Computed values

CaAlGeN3 (P21) by DFT-r2SCAN -> bulk modulus B_0 165 GPa
CoGa5(BO3)6 (P-1) by DFT-r2SCAN -> bulk modulus B_0 218 GPa